1. orthorhombic AlFeF5 [Immm, orthorhombic], gap: HSE06, wavelength: 589, thickness: 500: r2SCAN+U with independent particles and HSE06's gap absorption coefficient at 589 nm 0.00 per μm, limiting solar efficiency of a film 500 nm thick 0.0 %, electronic permittivity by independent particles 2.06, Abbe number 90.6